DFT results

## amorphous SiO₂ with fluorine, reconstructed, one impact of a neutral 25 eV H atom, normally incident, aimed 0.56 Å from F at depth 1.4 Å and 0.92 Å from Si at depth 2.3 Å, substrate temperature 0 K, depths relative to the highest substrate atom, negative above it
r2SCAN molecular dynamics results
remark: one trajectory, not a mean; a learned potential made the glass
projectile–nearest-atom separation at 0.1 fs: 2.85 angstrom
projectile–nearest-atom separation at 1 fs: 2.23 angstrom
projectile–nearest-atom separation at 2 fs: 1.63 angstrom
projectile–nearest-atom separation at 2.9 fs: 1.07 angstrom
projectile–nearest-atom separation at 3.9 fs: 0.68 angstrom
projectile–nearest-atom separation at 5.1 fs: 1.02 angstrom